DFT results

r²SCAN with a full core hole run on a-InGaO (In:Ga = 1:5), O atom (neighbours Ga at 1.87 Å (which has 4 O), Ga at 1.89 Å (4 O), In at 2.11 Å (5 O); 2.23 Å from the defect) at an O vacancy (charge 0; the missing O was bonded to 3 Ga; nearest metals Ga at 1.5 Å, Ga at 1.6 Å, Ga at 2.3 Å, In at 3.1 Å and Ga at 3.4 Å), 1 eV broadening, energy scale calibrated to ZnO's measured peak (remark: such values missed their lab check; a learned potential made the glass) finished: oxygen K-edge XAS onset (0.25 Mb cross-section threshold) = 532.11 eV, spectral centroid E_c of the oxygen K-edge absorption in the range 528 to 548 eV = 538.80 eV, O K-edge NEXAFS peak position (1st of 5) = 533.0 eV, hν at the 2nd of 5 O K-edge absorption maxima = 534.4 eV, E_peak (O K-edge absorption, peak 3 of 5) = 536.4 eV, position of the 4th of 5 absorption peaks at the O K edge = 543.0 eV
LAK with a full core hole on r²SCAN geometries run on amorphous In-Ga oxide (In:Ga = 2:1), O atom (neighbours Ga at 1.80 Å (which has 4 O), Ga at 1.85 Å (4 O), In at 2.24 Å (6 O); 1.92 Å from the defect) at an O vacancy (charge +2; the missing O was bonded to 3 Ga; nearest metals Ga at 2.2 Å, Ga at 2.5 Å, Ga at 2.6 Å, Ga at 2.8 Å and Ga at 3.1 Å), 1 eV broadening, energy scale calibrated to ZnO's measured peak (remark: such values missed their lab check; a learned potential made the glass; the structure isn't a minimum in HSE06) finished: oxygen K-edge XAS onset (0.25 Mb cross-section threshold) = 532.18 eV, spectral centroid E_c of the oxygen K-edge absorption in the range 528 to 548 eV = 538.87 eV, O K-edge NEXAFS peak position (1st of 4) = 533.8 eV, hν at the 2nd of 4 O K-edge absorption maxima = 538.1 eV, E_peak (O K-edge absorption, peak 3 of 4) = 544.1 eV, position of the 4th of 4 absorption peaks at the O K edge = 546.4 eV
r²SCAN with a full core hole run on amorphous In-Ga-Zn oxide (In:Ga:Zn = 2:1:3), O atom (of a hydroxyl; neighbours Zn at 2.00 Å (which has 4 O), Zn at 2.04 Å (4 O), In at 2.46 Å (6 O); H at 0.995 Å; 1.0 Å from the defect) at interstitial H (charge +1; as a hydroxyl; nearest metals Zn at 2.5 Å, Zn at 2.5 Å, Zn at 2.6 Å, In at 2.7 Å and In at 3.2 Å), 1 eV broadening, energy scale calibrated to ZnO's measured peak (remark: such values missed their lab check; a learned potential made the glass; includes a lasting rearrangement of the glass) finished: oxygen K-edge XAS onset (0.25 Mb cross-section threshold) = 533.48 eV, spectral centroid E_c of the oxygen K-edge absorption in the range 528 to 548 eV = 539.19 eV, O K-edge NEXAFS peak position (1st of 2) = 535.8 eV, hν at the 2nd of 2 O K-edge absorption maxima = 539.2 eV
r²SCAN with a full core hole run on amorphous In-Ga-Zn oxide (In:Ga:Zn = 5:1:6), O atom (neighbours Ga at 1.82 Å (which has 5 O), Zn at 1.94 Å (4 O), In at 2.10 Å (6 O)), defect-free, quenched sample 6, 1 eV broadening, energy scale calibrated to ZnO's measured peak (remark: such values missed their lab check; a learned potential made the glass) finished: oxygen K-edge XAS onset (0.25 Mb cross-section threshold) = 532.22 eV, spectral centroid E_c of the oxygen K-edge absorption in the range 528 to 548 eV = 538.49 eV, O K-edge NEXAFS peak position (1st of 2) = 534.2 eV, hν at the 2nd of 2 O K-edge absorption maxima = 539.1 eV
r²SCAN with a full core hole run on amorphous InGaZnO4 generated with a cooling rate of 3 K/ps, O atom (neighbours Ga at 1.77 Å (which has 3 O), Ga at 1.83 Å (4 O), Zn at 2.08 Å (5 O); 3.12 Å from the defect) at an O vacancy (charge +2; the missing O was bonded to 1 In, 1 Ga and 1 Zn; nearest metals In at 2.1 Å, Ga at 2.4 Å, Zn at 2.7 Å, Ga at 3.6 Å and Ga at 3.7 Å), 1 eV broadening, energy scale calibrated to ZnO's measured peak (remark: such values missed their lab check; a learned potential made the glass; includes a lasting rearrangement of the glass) finished: oxygen K-edge XAS onset (0.25 Mb cross-section threshold) = 531.27 eV, spectral centroid E_c of the oxygen K-edge absorption in the range 528 to 548 eV = 538.79 eV, O K-edge NEXAFS peak position (1st of 5) = 531.7 eV, hν at the 2nd of 5 O K-edge absorption maxima = 536.1 eV, E_peak (O K-edge absorption, peak 3 of 5) = 537.9 eV, position of the 4th of 5 absorption peaks at the O K edge = 543.4 eV
LAK with a full core hole on r²SCAN geometries run on amorphous In2O3, O atom (neighbours In at 2.06 Å (which has 5 O), In at 2.12 Å (6 O), In at 2.35 Å (6 O)), defect-free, quenched sample 5, 1 eV broadening, energy scale calibrated to ZnO's measured peak (remark: such values missed their lab check; a learned potential made the glass) finished: oxygen K-edge XAS onset (0.25 Mb cross-section threshold) = 530.56 eV, spectral centroid E_c of the oxygen K-edge absorption in the range 528 to 548 eV = 538.39 eV, O K-edge NEXAFS peak position (1st of 3) = 532.2 eV, hν at the 2nd of 3 O K-edge absorption maxima = 535.7 eV, E_peak (O K-edge absorption, peak 3 of 3) = 539.0 eV
LAK with a full core hole on r²SCAN geometries run on amorphous In-Zn oxide (In:Zn = 2:1), O atom (neighbours Zn at 1.98 Å (which has 5 O), In at 2.06 Å (5 O), In at 2.24 Å (6 O)), defect-free, quenched sample 3, 1 eV broadening, energy scale calibrated to ZnO's measured peak (remark: such values missed their lab check; a learned potential made the glass) finished: oxygen K-edge XAS onset (0.25 Mb cross-section threshold) = 530.97 eV, spectral centroid E_c of the oxygen K-edge absorption in the range 528 to 548 eV = 538.06 eV, O K-edge NEXAFS peak position (1st of 2) = 534.3 eV, hν at the 2nd of 2 O K-edge absorption maxima = 538.6 eV
LAK with a full core hole on r²SCAN geometries run on a-GaZnO (Ga:Zn = 5:1), O atom (neighbours Ga at 1.85 Å (which has 4 O), Ga at 1.86 Å (5 O), Zn at 2.01 Å (5 O)), defect-free, quenched sample 1, rearranged to a lower form, 1 eV broadening, energy scale calibrated to ZnO's measured peak (remark: such values missed their lab check; a learned potential made the glass) finished: oxygen K-edge XAS onset (0.25 Mb cross-section threshold) = 532.62 eV, spectral centroid E_c of the oxygen K-edge absorption in the range 528 to 548 eV = 538.68 eV, O K-edge NEXAFS peak position (1st of 3) = 534.4 eV, hν at the 2nd of 3 O K-edge absorption maxima = 538.9 eV, E_peak (O K-edge absorption, peak 3 of 3) = 543.3 eV
r²SCAN with a full core hole run on amorphous In-Ga-Zn-O (In:Ga:Zn = 1:4:1), O atom (neighbours Ga at 1.85 Å (which has 4 O), Zn at 1.89 Å (4 O), In at 2.05 Å (5 O); 3.82 Å from the defect) at an O vacancy (charge +2; the missing O was bonded to 1 In and 2 Ga; nearest metals Ga at 1.7 Å, Ga at 2.1 Å, In at 2.8 Å, Zn at 3.0 Å and Ga at 3.4 Å), 1 eV broadening, energy scale calibrated to ZnO's measured peak (remark: such values missed their lab check; a learned potential made the glass) finished: oxygen K-edge XAS onset (0.25 Mb cross-section threshold) = 531.65 eV, spectral centroid E_c of the oxygen K-edge absorption in the range 528 to 548 eV = 538.97 eV, O K-edge NEXAFS peak position (1st of 5) = 533.1 eV, hν at the 2nd of 5 O K-edge absorption maxima = 534.5 eV, E_peak (O K-edge absorption, peak 3 of 5) = 538.0 eV, position of the 4th of 5 absorption peaks at the O K edge = 540.4 eV
r²SCAN with half a core hole run on amorphous In-Zn oxide (In:Zn = 1:5), O atom (neighbours Zn at 1.96 Å (which has 4 O), Zn at 2.08 Å (4 O), Zn at 2.08 Å (4 O), In at 2.09 Å (5 O)), defect-free, quenched sample 6, rearranged to a lower form, 1 eV broadening, energy scale calibrated to ZnO's measured peak (remark: such values missed their lab check; a learned potential made the glass) finished: oxygen K-edge XAS onset (0.25 Mb cross-section threshold) = 531.39 eV, spectral centroid E_c of the oxygen K-edge absorption in the range 528 to 548 eV = 538.76 eV, O K-edge NEXAFS peak position (1st of 2) = 533.0 eV, hν at the 2nd of 2 O K-edge absorption maxima = 538.9 eV
r²SCAN with a full core hole run on amorphous In-Ga-Zn-O (In:Ga:Zn = 3:2:1), O atom (neighbours Ga at 1.84 Å (which has 4 O), In at 2.12 Å (5 O), In at 2.21 Å (6 O); 2.47 Å from the defect) at an O vacancy (charge 0; the missing O was bonded to 2 In and 2 Ga; nearest metals Ga at 1.7 Å, Ga at 1.8 Å, In at 2.0 Å, In at 2.4 Å and In at 3.5 Å), 1 eV broadening, energy scale calibrated to ZnO's measured peak (remark: such values missed their lab check; a learned potential made the glass; includes a lasting rearrangement of the glass) finished: oxygen K-edge XAS onset (0.25 Mb cross-section threshold) = 531.71 eV, spectral centroid E_c of the oxygen K-edge absorption in the range 528 to 548 eV = 538.29 eV, O K-edge NEXAFS peak position (1st of 2) = 534.1 eV, hν at the 2nd of 2 O K-edge absorption maxima = 537.7 eV
r²SCAN with half a core hole run on a-GaZnO (Ga:Zn = 1:1), O atom (neighbours Ga at 1.81 Å (which has 4 O), Zn at 1.88 Å (4 O), Zn at 1.96 Å (4 O)), defect-free, quenched sample 5, 1 eV broadening, energy scale calibrated to ZnO's measured peak (remark: such values missed their lab check; a learned potential made the glass) finished: oxygen K-edge XAS onset (0.25 Mb cross-section threshold) = 532.50 eV, spectral centroid E_c of the oxygen K-edge absorption in the range 528 to 548 eV = 539.09 eV, photon energy hν of the single maximum in the O K-edge photoabsorption cross-section = 537.2 eV
r²SCAN with a full core hole run on amorphous In-Ga-Zn-O (In:Ga:Zn = 1:3:6), O atom (neighbours Zn at 1.95 Å (which has 4 O), In at 2.11 Å (6 O), In at 2.13 Å (5 O)), defect-free, quenched sample 7, 1 eV broadening, energy scale calibrated to ZnO's measured peak (remark: such values missed their lab check; a learned potential made the glass) finished: oxygen K-edge XAS onset (0.25 Mb cross-section threshold) = 531.07 eV, spectral centroid E_c of the oxygen K-edge absorption in the range 528 to 548 eV = 538.20 eV, O K-edge NEXAFS peak position (1st of 3) = 532.6 eV, hν at the 2nd of 3 O K-edge absorption maxima = 537.6 eV, E_peak (O K-edge absorption, peak 3 of 3) = 544.9 eV
r²SCAN with a full core hole run on a-GaZnO (Ga:Zn = 1:2), O atom (neighbours Zn at 1.95 Å (which has 3 O), Zn at 1.96 Å (4 O), Zn at 1.98 Å (5 O), Zn at 1.99 Å (4 O); 2.65 Å from the defect) at an O vacancy (charge 0; the missing O was bonded to 1 Ga and 3 Zn; nearest metals Zn at 1.4 Å, Ga at 1.7 Å, Zn at 1.9 Å, Zn at 2.4 Å and Zn at 3.4 Å), 1 eV broadening, energy scale calibrated to ZnO's measured peak (remark: such values missed their lab check; a learned potential made the glass) finished: oxygen K-edge XAS onset (0.25 Mb cross-section threshold) = 531.95 eV, spectral centroid E_c of the oxygen K-edge absorption in the range 528 to 548 eV = 538.81 eV, O K-edge NEXAFS peak position (1st of 3) = 534.5 eV, hν at the 2nd of 3 O K-edge absorption maxima = 537.6 eV, E_peak (O K-edge absorption, peak 3 of 3) = 543.9 eV
r²SCAN with a full core hole run on amorphous In-Ga-Zn-O (In:Ga:Zn = 1:1:2), O atom (neighbours Ga at 1.86 Å (which has 4 O), Zn at 1.95 Å (4 O), Zn at 1.97 Å (4 O), Zn at 2.00 Å (4 O)), defect-free, quenched sample 7, 1 eV broadening, energy scale calibrated to ZnO's measured peak (remark: such values missed their lab check; a learned potential made the glass) finished: oxygen K-edge XAS onset (0.25 Mb cross-section threshold) = 533.03 eV, spectral centroid E_c of the oxygen K-edge absorption in the range 528 to 548 eV = 539.18 eV, O K-edge NEXAFS peak position (1st of 3) = 535.7 eV, hν at the 2nd of 3 O K-edge absorption maxima = 537.7 eV, E_peak (O K-edge absorption, peak 3 of 3) = 544.3 eV
LAK with a full core hole on r²SCAN geometries run on a-GaZnO (Ga:Zn = 2:1), O atom (neighbours Ga at 1.86 Å (which has 4 O), Zn at 1.98 Å (4 O), Zn at 2.00 Å (5 O)), defect-free, quenched sample 3, 1 eV broadening, energy scale calibrated to ZnO's measured peak (remark: such values missed their lab check; a learned potential made the glass) finished: oxygen K-edge XAS onset (0.25 Mb cross-section threshold) = 531.76 eV, spectral centroid E_c of the oxygen K-edge absorption in the range 528 to 548 eV = 538.56 eV, O K-edge NEXAFS peak position (1st of 4) = 533.5 eV, hν at the 2nd of 4 O K-edge absorption maxima = 536.0 eV, E_peak (O K-edge absorption, peak 3 of 4) = 538.5 eV, position of the 4th of 4 absorption peaks at the O K edge = 543.7 eV
r²SCAN with half a core hole run on Ga2O3 in the amorphous state, O atom (neighbours Ga at 1.88 Å (which has 4 O), Ga at 1.90 Å (4 O), Ga at 1.94 Å (4 O); 2.56 Å from the defect) at an O vacancy (charge 0; the missing O was bonded to 3 Ga; nearest metals Ga at 1.4 Å, Ga at 1.8 Å, Ga at 2.2 Å, Ga at 2.8 Å and Ga at 3.0 Å), 1 eV broadening, energy scale calibrated to ZnO's measured peak (remark: such values missed their lab check; a learned potential made the glass) finished: oxygen K-edge XAS onset (0.25 Mb cross-section threshold) = 532.80 eV, spectral centroid E_c of the oxygen K-edge absorption in the range 528 to 548 eV = 539.18 eV, O K-edge NEXAFS peak position (1st of 3) = 535.1 eV, hν at the 2nd of 3 O K-edge absorption maxima = 539.1 eV, E_peak (O K-edge absorption, peak 3 of 3) = 542.4 eV
r²SCAN with a full core hole run on amorphous In-Ga-Zn-O (In:Ga:Zn = 1:3:2), O atom (neighbours Ga at 1.88 Å (which has 4 O), Ga at 2.00 Å (4 O), Zn at 2.12 Å (5 O), In at 2.29 Å (5 O)), defect-free, quenched sample 6, 1 eV broadening, energy scale calibrated to ZnO's measured peak (remark: such values missed their lab check; a learned potential made the glass) finished: oxygen K-edge XAS onset (0.25 Mb cross-section threshold) = 532.56 eV, spectral centroid E_c of the oxygen K-edge absorption in the range 528 to 548 eV = 538.34 eV, O K-edge NEXAFS peak position (1st of 2) = 536.3 eV, hν at the 2nd of 2 O K-edge absorption maxima = 539.0 eV
r²SCAN with a full core hole run on amorphous In-Ga-Zn-O (In:Ga:Zn = 2:1:2), O atom (neighbours In at 2.07 Å (which has 5 O), In at 2.08 Å (5 O), In at 2.09 Å (5 O)), defect-free, quenched sample 5, 1 eV broadening, energy scale calibrated to ZnO's measured peak (remark: such values missed their lab check; a learned potential made the glass) finished: oxygen K-edge XAS onset (0.25 Mb cross-section threshold) = 531.31 eV, spectral centroid E_c of the oxygen K-edge absorption in the range 528 to 548 eV = 538.74 eV, O K-edge NEXAFS peak position (1st of 3) = 532.8 eV, hν at the 2nd of 3 O K-edge absorption maxima = 539.3 eV, E_peak (O K-edge absorption, peak 3 of 3) = 546.2 eV
r²SCAN with a full core hole run on a-GaZnO (Ga:Zn = 1:5), O atom (neighbours Zn at 1.95 Å (which has 5 O), Zn at 1.98 Å (4 O), Zn at 1.99 Å (4 O), Zn at 2.02 Å (4 O)), defect-free, quenched sample 3, 1 eV broadening, energy scale calibrated to ZnO's measured peak (remark: such values missed their lab check; a learned potential made the glass) finished: oxygen K-edge XAS onset (0.25 Mb cross-section threshold) = 531.83 eV, spectral centroid E_c of the oxygen K-edge absorption in the range 528 to 548 eV = 538.94 eV, O K-edge NEXAFS peak position (1st of 3) = 534.7 eV, hν at the 2nd of 3 O K-edge absorption maxima = 539.6 eV, E_peak (O K-edge absorption, peak 3 of 3) = 547.0 eV
LAK with a full core hole on r²SCAN geometries run on amorphous In-Ga-Zn-O (In:Ga:Zn = 4:1:1), O atom (neighbours Ga at 1.85 Å (which has 4 O), Zn at 1.92 Å (5 O), In at 2.17 Å (6 O)), defect-free, quenched sample 6, 1 eV broadening, energy scale calibrated to ZnO's measured peak (remark: such values missed their lab check; a learned potential made the glass) finished: oxygen K-edge XAS onset (0.25 Mb cross-section threshold) = 532.21 eV, spectral centroid E_c of the oxygen K-edge absorption in the range 528 to 548 eV = 538.47 eV, O K-edge NEXAFS peak position (1st of 3) = 534.6 eV, hν at the 2nd of 3 O K-edge absorption maxima = 537.7 eV, E_peak (O K-edge absorption, peak 3 of 3) = 545.0 eV
r²SCAN with half a core hole run on amorphous In-Ga-Zn-O (In:Ga:Zn = 3:1:1), O atom (neighbours In at 2.11 Å (which has 5 O), In at 2.16 Å (5 O), In at 2.26 Å (5 O), In at 2.52 Å (6 O)), defect-free, quenched sample 8, 1 eV broadening, energy scale calibrated to ZnO's measured peak (remark: such values missed their lab check; a learned potential made the glass) finished: oxygen K-edge XAS onset (0.25 Mb cross-section threshold) = 530.92 eV, spectral centroid E_c of the oxygen K-edge absorption in the range 528 to 548 eV = 538.11 eV, O K-edge NEXAFS peak position (1st of 3) = 532.7 eV, hν at the 2nd of 3 O K-edge absorption maxima = 535.6 eV, E_peak (O K-edge absorption, peak 3 of 3) = 538.4 eV
LAK with a full core hole on r²SCAN geometries run on a-InGaO (In:Ga = 1:2), O atom (neighbours Ga at 1.81 Å (which has 4 O), Ga at 1.87 Å (4 O), In at 2.20 Å (6 O)), defect-free, quenched sample 6, 1 eV broadening, energy scale calibrated to ZnO's measured peak (remark: such values missed their lab check; a learned potential made the glass) finished: oxygen K-edge XAS onset (0.25 Mb cross-section threshold) = 532.45 eV, spectral centroid E_c of the oxygen K-edge absorption in the range 528 to 548 eV = 538.29 eV, O K-edge NEXAFS peak position (1st of 3) = 534.1 eV, hν at the 2nd of 3 O K-edge absorption maxima = 535.9 eV, E_peak (O K-edge absorption, peak 3 of 3) = 538.8 eV
r²SCAN with half a core hole run on amorphous In-Ga-Zn-O (In:Ga:Zn = 2:3:1), O atom (neighbours Ga at 1.88 Å (which has 5 O), Ga at 1.88 Å (4 O), In at 2.15 Å (6 O), Zn at 2.33 Å (5 O)), defect-free, quenched sample 6, 1 eV broadening, energy scale calibrated to ZnO's measured peak (remark: such values missed their lab check; a learned potential made the glass) finished: oxygen K-edge XAS onset (0.25 Mb cross-section threshold) = 533.06 eV, spectral centroid E_c of the oxygen K-edge absorption in the range 528 to 548 eV = 538.94 eV, O K-edge NEXAFS peak position (1st of 2) = 535.4 eV, hν at the 2nd of 2 O K-edge absorption maxima = 537.5 eV